DFT results

When Rb2Ba2BiSb (P-4m2) is calculated with DFT (PBEsol), the electron effective mass is 0.20 m_e. When Ba4SnGe3O12 (P1) is calculated with MACE-MPA-0 (machine-learned potential), the shear modulus (Hill average) is 21.51 GPa, the Young's modulus (Hill average) is 56.05 GPa, the highest zone-centre vibration of the computed cell is 733.0 cm⁻¹, the energy of mixing from BaGeO3 and BaSnO3 in the P212121 structure is 11.04 meV/atom, the Poisson's ratio (Hill average) is 0.303 and the longitudinal speed of sound in a polycrystal is 3.929 km/s.